First-principles data

According to HISS, F on O's site in amorphous In-Ga-Zn oxide (In:Ga:Zn = 5:1:6) (at an O site originally bonded to Ga at 1.84 Å, In at 2.06 Å, In at 2.16 Å) (remark: a learned potential made the glass; not checked against measurements; one site in one model; includes a lasting rearrangement of the glass) has a reaction energy ΔE for V_O (charge 0) + ½F₂ → filled site (charge +1) with EF at the conduction band minimum (negative if favourable) of -3.47 eV and a reaction energy ΔE for V_O (charge +2) + ½F₂ → filled site (charge +1) with EF at the conduction band minimum (negative if favourable) of -4.94 eV.

According to r²SCAN+rVV10, a free-standing (100) slab of tetragonal (P42/nmc) ZrO₂ with 12 cation layers (bare slab, Miller indices for a 3.6 × 3.6 × 5.2 Å cell) (remark: this method missed its lab check) has a surface relaxation of the metal-layer spacing d_1,2 compared with the bulk crystal (first layer outermost, mean of both surfaces) of -33.4 %, a surface relaxation of the metal-layer spacing d_2,3 compared with the bulk crystal (first layer outermost, mean of both surfaces) of 33.8 %, a surface relaxation of the metal-layer spacing d_3,4 compared with the bulk crystal (first layer outermost, mean of both surfaces) of -19.6 %, a surface relaxation of the metal-layer spacing d_4,5 compared with the bulk crystal (first layer outermost, mean of both surfaces) of 17.2 %, a surface relaxation of the metal-layer spacing d_5,6 compared with the bulk crystal (first layer outermost, mean of both surfaces) of -11.9 % and a surface relaxation of the metal-layer spacing d_6,7 compared with the bulk crystal (first layer outermost, mean of both surfaces) of 11.9 %.